Calculated properties

With DD-r²SCAN, we obtain for Nb on Si's site in diamond cubic Si [Fd-3m] (net spin 0 μB at charge +1 and 1 μB at charge 0) (remark: such values missed their lab check) a vertical PL energy, conduction band electron captured by the defect at q = +1 of 0.48 eV, a vertical absorption energy for exciting an electron from the defect at charge 0 to the conduction band of 1.12 eV and a vertical photoionisation energy for hole release from charge state +1 of 0.66 eV.

Calculations on a Hf vacancy (V_Hf) in ferroelectric orthorhombic hafnium dioxide (total magnetization (μB): 0 for q = -2, 1 for q = -3, metastable minimum for q = -2) with DD-r²SCAN (remark: a lower electronic state was found; one charge is never the lowest (negative U); such values missed their lab check) yield a vertical PL energy, conduction band electron captured by the defect at q = -2 of 0.20 eV and a vertical photoionisation energy for hole release from charge state -2 of 6.67 eV.

With DD-r²SCAN, we obtain for a substitutional Al dopant (Al_C) in cubic diamond (carbon) (spin state with total moment 1 μB for defect charge 0 and 0 μB for defect charge -1) (remark: such values missed their lab check) a vertical PL energy, conduction band electron captured by the defect at q = 0 of 4.31 eV, a vertical absorption energy for exciting an electron from the defect at charge -1 to the conduction band of 4.79 eV, an Eem for hole capture at q = -1 (vertical, if radiative) of 0.80 eV and a vertical photoionisation energy for hole release from charge state 0 of 1.27 eV.

With r2SCAN, we obtain for an Os atom occupying a Zr lattice site (Os_Zr) in baddeleyite (zirconium oxide) (total magnetization (μB): 1 for q = -3, 0 for q = -4, metastable minimum for q = -3) (remark: one charge is never the lowest (negative U); the host also self-traps holes; such energies were too low in their lab check) an Eem for hole capture at q = -4 (vertical, if radiative) of 2.52 eV and a vertical photoionisation energy for hole release from charge state -3 of 4.11 eV.

With DD-r²SCAN, we obtain for a C atom occupying an O lattice site (C_O) in beta-gallia [C2/m] (3-coordinate O site, mean O–Ga bond length 1.87 Å, spin-only moments 0 μB (charge +2) and 1 μB (charge +1), charge +2 in a higher-lying local minimum) (remark: one charge is never the lowest (negative U); a lower electronic state was found; such values missed their lab check) a vertical PL energy, conduction band electron captured by the defect at q = +2 of 1.83 eV and a vertical absorption energy for exciting an electron from the defect at charge +1 to the conduction band of 5.03 eV.

With HSE06, we obtain for Mg on Hf's site in HfZrO4 [Pc] (net spin 1 μB at charge -1 and 0 μB at charge -2) (remark: one charge is never the lowest (negative U); such energies were too low in their lab check) a vertical PL energy, conduction band electron captured by the defect at q = -1 of 3.11 eV.

Calculations on a vacancy of N in wurtzite AlN [P63mc] (net spin 0 μB at charge +3 and 1 μB at charge +2) with r2SCAN (remark: such energies were too low in their lab check) yield a vertical PL energy, conduction band electron captured by the defect at q = +3 of 3.53 eV and a vertical photoionisation energy for hole release from charge state +3 of 1.38 eV.

Calculations on a P vacancy (V_P) in indium(III) phosphide (spin state with total moment 1 μB for defect charge +2 and 0 μB for defect charge +1) with r2SCAN (remark: one charge is never the lowest (negative U); one charge would lose its carrier to a band; such energies were too low in their lab check) yield a vertical PL energy, conduction band electron captured by the defect at q = +2 of 0.62 eV and a vertical photoionisation energy for hole release from charge state +2 of 0.41 eV.

Calculations on a Si vacancy (V_Si) in hafnium orthosilicate [I41/amd] (total magnetization (μB): 1 for q = -3, 0 for q = -4, metastable minimum for q = -3) with r2SCAN (remark: one charge is never the lowest (negative U); an unsure charge correction; such energies were too low in their lab check) yield a vertical PL energy, conduction band electron captured by the defect at q = -3 of 3.41 eV, a vertical absorption energy for exciting an electron from the defect at charge -4 to the conduction band of 4.82 eV, an Eem for hole capture at q = -4 (vertical, if radiative) of 1.18 eV and a vertical photoionisation energy for hole release from charge state -3 of 2.58 eV.

With r2SCAN, we obtain for an Ir interstitial (Ir_i) in α-quartz silicon dioxide (total magnetization (μB): 2 for q = +1, 1 for q = 0, metastable minimum for q = +1) (remark: such energies were too low in their lab check) a vertical PL energy, conduction band electron captured by the defect at q = +1 of 1.62 eV, a vertical absorption energy for exciting an electron from the defect at charge 0 to the conduction band of 5.19 eV, an Eem for hole capture at q = 0 (vertical, if radiative) of 1.42 eV and a vertical photoionisation energy for hole release from charge state +1 of 4.99 eV.

With r2SCAN, we obtain for a W atom occupying a Si lattice site (W_Si) in 4H-carborundum (at the k site of Si, total magnetic moment 1 μ_B for q = +1 and 2 μ_B for q = 0) (remark: such energies were too low in their lab check) a vertical PL energy, conduction band electron captured by the defect at q = +1 of 0.98 eV, a vertical absorption energy for exciting an electron from the defect at charge 0 to the conduction band of 1.58 eV, an Eem for hole capture at q = 0 (vertical, if radiative) of 1.02 eV and a vertical photoionisation energy for hole release from charge state +1 of 1.63 eV.

Calculations on a substitutional Au dopant (Au_Ge) in germanium (spin state with total moment 0 μB for defect charge +1 and 1 μB for defect charge 0) with HISS (remark: the spin is unsure; such values missed their lab check) yield a vertical PL energy, conduction band electron captured by the defect at q = +1 of 0.86 eV, a vertical absorption energy for exciting an electron from the defect at charge 0 to the conduction band of 1.00 eV, an Eem for hole capture at q = 0 (vertical, if radiative) of 0.06 eV and a vertical photoionisation energy for hole release from charge state +1 of 0.20 eV.

With DD-r²SCAN, we obtain for Ta on Si's site in β-Si3N4 [P63/m] (net spin 1 μB at charge 0 and 0 μB at charge -1) (remark: the spin is unsure; a lower electronic state was found; such values missed their lab check) a vertical PL energy, conduction band electron captured by the defect at q = 0 of 0.94 eV, a vertical absorption energy for exciting an electron from the defect at charge -1 to the conduction band of 3.25 eV, an Eem for hole capture at q = -1 (vertical, if radiative) of 3.71 eV and a vertical photoionisation energy for hole release from charge state 0 of 6.01 eV.

Calculations on an O vacancy (V_O) in cubic yttrium(III) oxide [Ia-3] (spin state with total moment 1 μB for defect charge +1 and 0 μB for defect charge 0) with DD-r²SCAN (remark: such values missed their lab check) yield a vertical PL energy, conduction band electron captured by the defect at q = +1 of 1.08 eV and a vertical absorption energy for exciting an electron from the defect at charge 0 to the conduction band of 2.67 eV.

With HSE06, we obtain for Pt on Ga's site in wurtzite GaN [P63mc] (net spin 1 μB at charge +2 and 2 μB at charge +1) (remark: such energies were too low in their lab check) a vertical PL energy, conduction band electron captured by the defect at q = +2 of 2.25 eV and a vertical photoionisation energy for hole release from charge state +2 of 0.97 eV.

With DD-r²SCAN, we obtain for a N interstitial (N_i) in indium gallium zinc oxide [P2/m] (ordered-cation model, N↑ − N↓ equivalent to 0 μB at q = +5 and 1 μB at q = +4) (remark: a lower electronic state was found; one charge is never the lowest (negative U); an unsure charge correction; such values missed their lab check) a vertical PL energy, conduction band electron captured by the defect at q = +5 of 1.72 eV and a vertical photoionisation energy for hole release from charge state +5 of 2.36 eV.